DFT results

According to rev-vdW-DF2, CHOH adsorbed on Mo(321) precovered with 10.8 F per nm² (1.11 nm² cell) has a nearest-neighbour C_ads–Mo_surf distance of 2.16 Å, a d(C–H) in the adsorbate of 1.10 Å, a d(C–O) in the adsorbate of 1.42 Å and a d(O–H) in the adsorbate of 0.98 Å.